Calculated properties

When AuInPd2 (P4mm) is calculated with r²SCAN (remark: doubtful), the mean carrier speed at the Fermi energy is 7.817 10⁵ m/s.